How well do first-principles methods describe β-MoGe2?

### Density
| source | value | notes |
|---|---|---|
| lab | 8.91 g/cm³ | β, MoSi2 type, calculated from X-ray cell |
| DFT-PBEsol | 9 g/cm³ | calculated |
| r2SCAN+rVV10 | 8.95 g/cm³ | calculated |
| DFT-PBE | 8.699 g/cm³ | calculated |
| DFT-r2SCAN | 8.877 g/cm³ | calculated |
| derived from the RPA on the volume (on r2SCAN's orbitals) | 8.95 g/cm³ | calculated |

### Lattice constant c
| source | value | notes |
|---|---|---|
| lab | 8.195 Å | β, X-ray diffraction |
| DFT-r2SCAN | 8.192 Å | calculated |
| DFT-PBE | 8.285 Å | calculated |
| DFT-PBEsol | 8.19 Å | calculated |

### Lattice constant a
| source | value | notes |
|---|---|---|
| lab | 3.313 Å | β, X-ray diffraction |
| lab | 3.31 Å | MoSi2 type, high-temperature phase |
| DFT-PBE | 3.334 Å | calculated |
| DFT-PBEsol | 3.297 Å | calculated |
| DFT-r2SCAN | 3.319 Å | calculated |